[PBE+D3(BJ)] 1T-HfS2, +3% biaxial (0001) strain at constant perpendicular cell length: mean nearest-neighbour distance = 2.566 Å, minimum first-shell coordination distance d_min of S = 2.566 Å, first-shell S bond distance (max.) = 2.566 Å